Simulation summary

B2 IrSc (space group Pm-3m)
functional: DFT-r2SCAN
pressure derivative of the highest mode frequency: 2.5 cm-1/GPa
γi of the highest-frequency mode: 2.16
minimum of −∂ln ωi/∂ln V over modes with ωi ≥ 50 cm-1: 2.16
modulus of volume elasticity: 180 GPa

GaRh₄Sc₂Zn (space group P4/mmm)
functional: DFT-r2SCAN
pressure derivative of the highest mode frequency: 2.6 cm-1/GPa
γi of the highest-frequency mode: 1.52
minimum of −∂ln ωi/∂ln V over modes with ωi ≥ 50 cm-1: 1.2
modulus of volume elasticity: 174 GPa

Ca6CoN5 (space group P63/mcm)
functional: DFT-r2SCAN
pressure derivative of the highest mode frequency: 7.2 cm-1/GPa
γi of the highest-frequency mode: 0.85
minimum of −∂ln ωi/∂ln V over modes with ωi ≥ 50 cm-1: -0.1
modulus of volume elasticity: 83 GPa

CoF₃Tl (space group Pm-3m)
functional: r²SCAN+U
pressure derivative of the highest mode frequency: 13.0 cm-1/GPa
γi of the highest-frequency mode: 2.94
minimum of −∂ln ωi/∂ln V over modes with ωi ≥ 50 cm-1: -0.11
modulus of volume elasticity: 85 GPa

SSeW (space group P-3m1)
functional: r²SCAN+rVV10
pressure derivative of the highest mode frequency: 4.0 cm-1/GPa
γi of the highest-frequency mode: 0.38
minimum of −∂ln ωi/∂ln V over modes with ωi ≥ 50 cm-1: 0.16
modulus of volume elasticity: 41 GPa

Ni₂O₄Si spinel
functional: r²SCAN+U
pressure derivative of the highest mode frequency: 4.3 cm-1/GPa
γi of the highest-frequency mode: 1.17
minimum of −∂ln ωi/∂ln V over modes with ωi ≥ 50 cm-1: 0.7
modulus of volume elasticity: 225 GPa
lab value: bulk modulus = 227 GPa (spinel, K' fixed at 4)

MgSSeZn (space group R3m)
functional: DFT-r2SCAN
pressure derivative of the highest mode frequency: 9.2 cm-1/GPa
γi of the highest-frequency mode: 1.64
minimum of −∂ln ωi/∂ln V over modes with ωi ≥ 50 cm-1: -1.5
modulus of volume elasticity: 62 GPa

HfN₄Y₃ (space group Cmmm)
functional: DFT-r2SCAN
pressure derivative of the highest mode frequency: 3.7 cm-1/GPa
γi of the highest-frequency mode: 1.20
minimum of −∂ln ωi/∂ln V over modes with ωi ≥ 50 cm-1: 1.2
modulus of volume elasticity: 196 GPa